First-principles data

Formula & Space group & System & Theory & Remark & top zone-centre optical mode [cm⁻¹] \\
\hline
hexagonal AlCu2Ta & P63/mmc, no. 194 & - & PET-OMat-S (machine-learned potential) & without LO-TO splitting & 342 \\
hexagonal OsO2F4 & P61, no. 169 & (0001)-plane biaxial strain: +1.5%, cell clamped out of plane & r2SCAN+D3(BJ) & without LO-TO splitting & 1020 \\
PbZnTe2 & R3m & +2% biaxial strain in the (0001) plane & r2SCAN+D3(BJ) & without LO-TO splitting & 203 \\
CsBrF2 & R-3m & - & PBEsol & without LO-TO splitting & 454 \\
TaTi3Bi2P2 & P3m1 & - & PBEsol & without LO-TO splitting & 429 \\
hexagonal GaCu2La & P63/mmc, no. 194 & - & SevenNet-0 (machine-learned potential) & doubtful: it relaxed to a cell whose proportions differ from the given one's by over 8%; without LO-TO splitting & 177 \\
monoclinic AlGa2AsSe3 & Cm, no. 8 & - & PET-MAD-S 1.6 (machine-learned potential) & without LO-TO splitting & 411 \\
Nb4Mn4Ni4Tl3Ga & P-43m & - & PBEsol & not the ground state; without LO-TO splitting & 228 \\